Calculated properties

Within r2SCAN meta-GGA, Ca2Rh3Ge in R-3m is found to have a mass density of 7.27 g/cm³, a ΔE vs. competing phases of -34 meV/atom, a cohesive energy of 4.74 eV per atom and a DOS at the Fermi level of 0.49 per eV per atom.
Within r2SCAN meta-GGA, SmCoSi in P4/nmm (no spin) is found to have a mass density of 7.05 g/cm³ and a DOS at the Fermi level of 0.154 per eV per atom.
Within r2SCAN meta-GGA, AlAg2Pd2 in I4/mmm is found to have a mass density of 9.76 g/cm³, a ΔE vs. competing phases of -1 meV/atom, a cohesive energy of 4.00 eV per atom and a DOS at the Fermi level of 0.23 per eV per atom.
Within r2SCAN+U, CaV2O9P2 in Pnma is found to have a mass density of 3.44 g/cm³ and a ΔE vs. competing phases of -19 meV/atom.
Within r2SCAN meta-GGA, Zr3HfO in Pm-3m is found to have a mass density of 8.34 g/cm³, a ΔE vs. competing phases of 38 meV/atom, a cohesive energy of 6.44 eV per atom and a DOS at the Fermi level of 0.68 per eV per atom.
ZnSe2 (zinc diselenide) in P-42_1m was studied in r2SCAN+rVV10, where its mass density equals 5.14 g/cm³, its ΔE vs. competing phases equals 100 meV/atom and its cohesive energy equals 2.81 eV per atom.
Within optB86b-vdW, SiSeS in P2_1/c is found to have a mass density of 3.09 g/cm³ and a ΔE vs. competing phases of 7 meV/atom. Experimentally, SiSeS (phase not stated) has a density of 2.63 g/cm³ (orthorhombic, shock-synthesised).
Ga2Zr in Cmmm was studied in r2SCAN meta-GGA, where its mass density equals 7.21 g/cm³, its ΔE vs. competing phases equals 26 meV/atom, its cohesive energy equals 4.41 eV per atom and its DOS at the Fermi level equals 0.31 per eV per atom.
Within r2SCAN meta-GGA, Ra2DyNbO6 in Fm-3m is found to have a mass density of 8.56 g/cm³ and a ΔE vs. competing phases of -76 meV/atom.
Within r2SCAN+U, Fe5NbP6O24 in R3 is found to have a mass density of 3.52 g/cm³ and a ΔE vs. competing phases of 26 meV/atom.
Ir5Ta4 in I4/mmm was studied in r2SCAN meta-GGA, where its mass density equals 19.72 g/cm³, its ΔE vs. competing phases equals 34 meV/atom, its cohesive energy equals 8.14 eV per atom and its DOS at the Fermi level equals 0.61 per eV per atom.
AlMnPt2 in I4/mmm was studied in r2SCAN meta-GGA, where its mass density equals 13.37 g/cm³, its ΔE vs. competing phases equals 54 meV/atom, its cohesive energy equals 5.42 eV per atom and its DOS at the Fermi level equals 0.25 per eV per atom.
GaPd5P in P4/mmm was studied in GGA-PBEsol, where its mass density equals 10.38 g/cm³, its ΔE vs. competing phases equals -22 meV/atom and its DOS at the Fermi level equals 0.11 per eV per atom.
Within r2SCAN meta-GGA, Zn2Mn6CN in P4/mmm is found to have a mass density of 6.45 g/cm³, a ΔE vs. competing phases of -7 meV/atom, a cohesive energy of 3.72 eV per atom and a DOS at the Fermi level of 0.36 per eV per atom.
Within r2SCAN meta-GGA, CuS2 in Pnnm is found to have a mass density of 4.32 g/cm³, a ΔE vs. competing phases of 7 meV/atom, a cohesive energy of 3.46 eV per atom and a DOS at the Fermi level of 0.42 per eV per atom. Experiment gives CuS2 (pyrite type, Pa-3) a density of 4.24 g/cm³.
Mg2Ta2O7 in C2/m was studied in r2SCAN meta-GGA, where its mass density equals 5.83 g/cm³, its ΔE vs. competing phases equals 86 meV/atom and its cohesive energy equals 6.60 eV per atom.
Ho2FeAl3 in R-3m was studied in r2SCAN+rVV10, where its mass density equals 6.86 g/cm³, its ΔE vs. competing phases equals 13 meV/atom and its DOS at the Fermi level equals 0.74 per eV per atom.
GaBe2CuS4 in I-4 was studied in r2SCAN meta-GGA, where its mass density equals 3.55 g/cm³, its ΔE vs. competing phases equals 16 meV/atom and its cohesive energy equals 4.22 eV per atom.
MoO(PO4) in P4/n was studied in r2SCAN+U+rVV10, where its mass density equals 4.32 g/cm³ and its ΔE vs. competing phases equals -43 meV/atom. As measured, it has a density of 4.19 g/cm³ (single crystal, X-ray density, X-ray diffraction).
K2MnO4 (potassium manganate(VI)) in Pnma was studied in r2SCAN+U, where its mass density equals 2.86 g/cm³ and its ΔE vs. competing phases equals -5 meV/atom. Experiment gives it a density of 2.8 g/cm³ (296 K).
Within r2SCAN meta-GGA, perovskite magnesium metagermanate in Pnma is found to have a mass density of 5.25 g/cm³, a ΔE vs. competing phases of 100 meV/atom and a cohesive energy of 5.07 eV per atom. Measurements on MgGeO3 (ilmenite, R-3) find a density of 4.97 g/cm³.
In3PS3 in Pmn2_1 was studied in r2SCAN meta-GGA, where its mass density equals 4.14 g/cm³, its ΔE vs. competing phases equals 45 meV/atom and its cohesive energy equals 3.39 eV per atom. Experimentally, In3PS3 (cubic) has a density of 4.99 g/cm³.
Within r2SCAN meta-GGA, Sc2GaSn3 in Amm2 is found to have a mass density of 6.43 g/cm³, a ΔE vs. competing phases of 48 meV/atom, a cohesive energy of 3.91 eV per atom and a DOS at the Fermi level of 0.53 per eV per atom.
Within r2SCAN meta-GGA, PdGd2As2 in P6_3/mmc is found to have a mass density of 8.37 g/cm³, a ΔE vs. competing phases of 9 meV/atom, a cohesive energy of 5.03 eV per atom and a DOS at the Fermi level of 0.23 per eV per atom.